Calculations on La3Sb5O12 [I-43m] with r2SCAN yield a bulk modulus of 58 GPa.

Calculations on La2BC [C2/m] with r2SCAN (remark: the magnetic order is undecided) yield a largest atomic moment of 0.04 μB, a magnetisation of 0.04 T and a size of the spin polarisation at Fermi level of 10 %.

Calculations on the zirconium molybdenum carbide Zr2Mo3C5 [Cmcm] with r2SCAN yield a formation energy of -0.43 eV per atom.

Calculations on CuBTe2 [Pna2_1] with r2SCAN+rVV10 yield a density of 6.38 g/cm³ and a cohesive energy of 3.73 eV/atom.

With HSE06+D3, we obtain for the bismuth indium fluoride BiInF8 [C2/c] a net magnetic moment of 0.00 μB per atom.

With r2SCAN, we obtain for the niobium vanadium oxide NbVO5 [Pnma] a density of 3.22 g/cm³, an energy above competing phases of -36 meV/atom and a cohesive energy of 6.33 eV/atom.

With r2SCAN, we obtain for Ag11AlTcO4(PO4)3 [P1] a density of 6.19 g/cm³, an energy above competing phases of 167 meV/atom and a cohesive energy of 4.25 eV/atom.

With r2SCAN, we obtain for the (120) surface plane of titanium molybdenum cobalt silicide TiMoCo2Si2 [Pmn2_1] an adsorption energy of whole N2 in r2SCAN of -1.11 eV.